isolated system of one neutral hydrogen atom and one neutral xenon atom, lowest electronic state found, relative to the separate atoms by scalar-relativistic CCSD(T) (remark: not checked against measurements) => interatomic potential energy U(r) at r = 0.25 Å 720.6 eV, interatomic potential energy U(r) at r = 0.3 Å 486.3 eV, interatomic potential energy U(r) at r = 0.35 Å 339.0 eV, interatomic potential energy U(r) at r = 0.4 Å 244.4 eV, interatomic potential energy U(r) at r = 0.45 Å 181.9 eV, interatomic potential energy U(r) at r = 0.5 Å 139.1 eV
isolated system of one neutral cobalt atom and one neutral selenium atom, lowest electronic state found, relative to the separate atoms by scalar-relativistic MP2 (remark: not checked against measurements) => interatomic potential energy U(r) at r = 0.25 Å 9484.6 eV, interatomic potential energy U(r) at r = 0.8 Å 281.1 eV, interatomic potential energy U(r) at r = 1 Å 96.54 eV, interatomic potential energy U(r) at r = 1.1 Å 58.02 eV, interatomic potential energy U(r) at r = 1.2 Å 35.13 eV, interatomic potential energy U(r) at r = 1.3 Å 21.17 eV
isolated system of one neutral aluminum atom and one neutral lanthanum atom, lowest electronic state found, relative to the separate atoms by scalar-relativistic CCSD(T) (remark: not checked against measurements) => interatomic potential energy U(r) at r = 2.2 Å 0.210 eV, interatomic potential energy U(r) at r = 2.4 Å -0.622 eV
an isolated pair of neutral Li and Ar atoms, lowest electronic state found, relative to the separate atoms by scalar-relativistic LDA (remark: not checked against measurements) => interatomic potential energy U(r) at r = 0.25 Å 906.4 eV, interatomic potential energy U(r) at r = 0.3 Å 629.1 eV, interatomic potential energy U(r) at r = 0.35 Å 446.3 eV, interatomic potential energy U(r) at r = 0.4 Å 322.6 eV, interatomic potential energy U(r) at r = 0.45 Å 238.0 eV, interatomic potential energy U(r) at r = 0.5 Å 179.4 eV